DFT results

Task: estimate the HSE06 with r2SCAN's spin-orbit shift result for monolayer tin monosulfide stacked on monolayer bismuth triiodide.
Answer: computed lower sheet's gap 2.164 eV and computed upper sheet's gap 2.126 eV

Task: estimate the HSE06 with r2SCAN's spin-orbit shift result for monolayer WSeTe stacked on monolayer molybdenum ditelluride.
Answer: computed lower sheet's gap 1.367 eV and computed upper sheet's gap 1.493 eV

Q: What does HSE06 with r2SCAN's spin-orbit shift give for MoSeS on ZrS2?
A: The computed lower sheet's gap is 1.981 eV and the computed upper sheet's gap is 1.938 eV.

Q: What does HSE06 with r2SCAN's spin-orbit shift give for monolayer HfSSe stacked on monolayer hafnium disulfide?
A: The computed lower sheet's gap is 2.007 eV and the computed upper sheet's gap is 1.411 eV.

Task: estimate the HSE06 with r2SCAN's spin-orbit shift result for monolayer tin selenide stacked on monolayer platinum diselenide.
Answer: computed lower sheet's gap 1.741 eV and computed upper sheet's gap 1.510 eV

Task: estimate the HSE06 with r2SCAN's spin-orbit shift result for monolayer MoSeTe stacked on monolayer Mo0.5W0.5Se2.
Answer: computed lower sheet's gap 1.759 eV and computed upper sheet's gap 1.592 eV

Q: What does HSE06 with r2SCAN's spin-orbit shift give for TiNBr on SnS (remark: unreliable, as it has next to no gap)?
A: The computed lower sheet's gap is 2.126 eV and the computed upper sheet's gap is 1.597 eV.

Q: What does HSE06 with r2SCAN's spin-orbit shift give for monolayer hafnium nitride bromide stacked on monolayer molybdenum disulfide?
A: The computed lower sheet's gap is 2.074 eV and the computed upper sheet's gap is 2.972 eV.

Q: What does HSE06 with r2SCAN's spin-orbit shift give for ZnPS3 on arsenene?
A: The computed lower sheet's gap is 2.117 eV and the computed upper sheet's gap is 3.430 eV.

Task: estimate the HSE06 with r2SCAN's spin-orbit shift result for monolayer Mo0.75W0.25Te2 stacked on monolayer MoTeSe.
Answer: computed lower sheet's gap 1.592 eV and computed upper sheet's gap 1.328 eV

Task: estimate the HSE06 with r2SCAN's spin-orbit shift result for SnS on ZrSeS.
Answer: computed lower sheet's gap 1.376 eV and computed upper sheet's gap 2.126 eV

Task: estimate the HSE06 with r2SCAN's spin-orbit shift result for monolayer tellurium dioxide stacked on monolayer phosphorene.
Answer: computed lower sheet's gap 1.554 eV and computed upper sheet's gap 3.665 eV

Q: What does HSE06 with r2SCAN's spin-orbit shift give for ZrSeS on WSTe (remark: unreliable, as it has next to no gap)?
A: The computed lower sheet's gap is 1.649 eV and the computed upper sheet's gap is 1.376 eV.

Task: estimate the HSE06 with r2SCAN's spin-orbit shift result for In2Se3-tet on arsenene.
Answer: computed lower sheet's gap 2.117 eV and computed upper sheet's gap 1.504 eV

Task: estimate the HSE06 with r2SCAN's spin-orbit shift result for monolayer MoSeTe stacked on monolayer ZnPS3.
Answer: computed lower sheet's gap 3.430 eV and computed upper sheet's gap 1.592 eV

Task: estimate the HSE06 with r2SCAN's spin-orbit shift result for monolayer molybdenum trioxide stacked on monolayer MoSi2N4 (remark: unreliable, as it has next to no gap).
Answer: computed lower sheet's gap 2.396 eV and computed upper sheet's gap 3.037 eV

Q: What does HSE06 with r2SCAN's spin-orbit shift give for MoO3 on HfSe3 (remark: unreliable, as it has next to no gap)?
A: The computed lower sheet's gap is 1.053 eV and the computed upper sheet's gap is 3.037 eV.

Q: What does HSE06 with r2SCAN's spin-orbit shift give for WSSe on Mo0.75W0.25Te2?
A: The computed lower sheet's gap is 1.328 eV and the computed upper sheet's gap is 1.904 eV.

Task: estimate the HSE06 with r2SCAN's spin-orbit shift result for monolayer Sb2Te2Se stacked on monolayer SiH.
Answer: computed lower sheet's gap 2.907 eV and computed upper sheet's gap 0.762 eV

Task: estimate the HSE06 with r2SCAN's spin-orbit shift result for Sb2Te3 on WSi2N4.
Answer: computed lower sheet's gap 2.730 eV and computed upper sheet's gap 0.718 eV

Task: estimate the HSE06 with r2SCAN's spin-orbit shift result for GaSe on SnSe2.
Answer: computed lower sheet's gap 1.452 eV and computed upper sheet's gap 2.983 eV

Q: What does HSE06 with r2SCAN's spin-orbit shift give for HfS3 on WSSe?
A: The computed lower sheet's gap is 1.904 eV and the computed upper sheet's gap is 1.937 eV.

Task: estimate the HSE06 with r2SCAN's spin-orbit shift result for monolayer WSSe stacked on monolayer tungsten disulfide.
Answer: computed lower sheet's gap 2.044 eV and computed upper sheet's gap 1.904 eV

Task: estimate the HSE06 with r2SCAN's spin-orbit shift result for HfS2 on MgAl2S4.
Answer: computed lower sheet's gap 3.018 eV and computed upper sheet's gap 2.007 eV